Calculated properties

Sb in place of Si at the interface of C49-TiSi2(131) on Si(111), 1.3×10¹⁴ per cm² / hybrid DFT (HSE06) (remark: an idealized interface; the same calculation in r2SCAN failed its lab check) / shift of the electron barrier (doped less clean): -0.20 eV
O as an interstitial at the interface of TiN(001) on Si(001), 1.35×10¹⁴ per cm² / DFT (r2SCAN) (remark: an idealized interface; this method failed its lab check) / shift of the electron barrier (doped less clean): -0.01 eV
F_i at the NiGe(101)/Ge(111) interface, 0.9×10¹⁴ cm⁻² / DFT (r2SCAN) (remark: another sort of site lies lower; the Fermi level reaches a band edge; an idealized interface; this method failed its lab check) / shift of the electron barrier (doped less clean): 0.08 eV
Ti₅Si₃(0001)/Si(111) interface with Al substituted for Si, 1.95×10¹⁴ cm⁻² / hybrid DFT (HSE06) (remark: another sort of site lies lower; an idealized interface; the same calculation in r2SCAN failed its lab check) / shift of the electron barrier (doped less clean): 0.09 eV
S in place of Ge at the interface of TiGe2(010) on Ge(001), 1.24×10¹⁴ per cm² / DFT (r2SCAN) (remark: the Fermi level reaches a band edge; an idealized interface; this method failed its lab check) / shift of the electron barrier (doped less clean): 0.02 eV
O as an interstitial at the interface of NiSi(001) on Si(001), 1.12×10¹⁴ per cm² / DFT (r2SCAN) (remark: another sort of site lies lower; an idealized interface; this method failed its lab check) / shift of the electron barrier (doped less clean): 0.01 eV
C in place of Ge or Si at the interface of PtSi(110) on Si0.5Ge0.5(111), 1.25×10¹⁴ per cm² / hybrid DFT (HSE06) (remark: another sort of site lies lower; the Fermi level reaches a band edge; an idealized interface; the same calculation in r2SCAN failed its lab check) / shift of the electron barrier (doped less clean): -0.01 eV
NiSi(212)/Si(001) interface with N substituted for Si, 0.84×10¹⁴ cm⁻² / DFT (r2SCAN) (remark: another sort of site lies lower; an idealized interface; this method failed its lab check) / shift of the electron barrier (doped less clean): 0.01 eV
Ga_Si substitutional impurity at the Pt₂Si(001)∥Si(001) interface, 0.84×10¹⁴ cm⁻² / DFT (r2SCAN) (remark: another sort of site lies lower; an idealized interface; this method failed its lab check) / shift of the electron barrier (doped less clean): 0.07 eV
Se_Si substitutional impurity at the NiSi(001)∥Si(001) interface, 0.56×10¹⁴ cm⁻² / DFT (r2SCAN) (remark: a nearly equal site gives another shift; an idealized interface; this method failed its lab check) / shift of the electron barrier (doped less clean): -0.06 eV
NiSi(212)/Si(001) interface with Sn substituted for Si, 1.69×10¹⁴ cm⁻² / DFT (r2SCAN) (remark: an idealized interface; this method failed its lab check) / shift of the electron barrier (doped less clean): -0.05 eV
Sb in place of Si at the interface of TiSi(111) on Si(001), 1.12×10¹⁴ per cm² / hybrid DFT (HSE06) (remark: an idealized interface; the same calculation in r2SCAN failed its lab check) / shift of the electron barrier (doped less clean): -0.14 eV